First-principles data

Cu2CdGeSe3S (Cm) by DFT (r2SCAN) → crystal density 5.44 g/cc, energy relative to competing phases 9 meV/atom, cohesive energy Ec 3.35 eV/atom
Ti6N (P-31m) by DFT (r2SCAN) → crystal density 4.64 g/cc, energy relative to competing phases 21 meV/atom, cohesive energy Ec 5.29 eV/atom, Fermi-level density of states 0.75 per eV per atom
NaCuTe (P4/nmm) by r²SCAN+rVV10 → crystal density 5.37 g/cc, cohesive energy Ec 3.16 eV/atom
Sc8ZrN6 (R-3) by DFT-LDA → crystal density 4.38 g/cc, energy relative to competing phases 4 meV/atom, Fermi-level density of states 0.32 per eV per atom
Be2Sn2AsP3 (C2) by r²SCAN+rVV10 → crystal density 4.33 g/cc, energy relative to competing phases 2 meV/atom, cohesive energy Ec 3.83 eV/atom
K6BaBr8 (Fm-3m) by r²SCAN+rVV10 → crystal density 2.96 g/cc, energy relative to competing phases 39 meV/atom, cohesive energy Ec 3.36 eV/atom
Ba4In2Te2Se5 (P4/mbm) by r²SCAN+rVV10 → crystal density 5.65 g/cc, energy relative to competing phases -13 meV/atom, cohesive energy Ec 4.24 eV/atom
K2Cu2ThSe4 (C2/m) by DFT (r2SCAN) → crystal density 5.37 g/cc, energy relative to competing phases 3 meV/atom, cohesive energy Ec 4.15 eV/atom